Compound  Space group  System  Method  Remark  Pair binding energy (positive when binding is favorable) [eV]
Mo (molybdenum)  Im-3m, #229  complex of two chlorine atoms replacing two molybdenum atoms, 108-site supercell, 2.59 Å apart on lattice sites 2.73 Å apart, no shared host neighbours  DFT (r2SCAN)  this method missed its lab check on indium's pairs in Cu and Ag  1.086
Ru (ruthenium)  P6_3/mmc, #194  substitutional-interstitial Mo-H pair (Mo on the Ru site), supercell of 96 sites, pair distance 3.31 Å, 3 shared host neighbours, H with 6 neighbouring Ru  DFT (r2SCAN)  not checked against measurements  0.021
Cu (copper)  Fm-3m, #225  substitutional-interstitial Ir-N pair (Ir on the Cu site), 108-site supercell, pair separation 4.07 Å, 1 common host neighbor, N coordinated by 6 Cu  DFT (r2SCAN)  not checked against measurements; may not be converged with the k-mesh  0.004